(2×1) Ge(100) with one fluorine atom chemisorbed on each atom of the surface dimers, etch step (*Ge)2(*GeF)GeF + H2O(g) → (*Ge)2GeF(OH) + *GeHF (H2O breaking the Ge-Ge dimer bond), computational cell spanning 1.28 nm² in the surface plane; r2SCAN+rVV10; length of the new Ge-O bond in the product 1.80 Å; length of the new Ge-H bond in the product 1.52 Å
(101)-oriented alpha-cristobalite SiO₂ with a silanol number of 4.9 OH/nm2 (all single silanols), reaction O-H* + Ge(OMe)4 → O-Ge(OMe)3* + MeOH (first ligand exchange), calculated in a cell of 1.63 square nanometers; r2SCAN+rVV10; length of the new Ge-O bond in the product 1.74 Å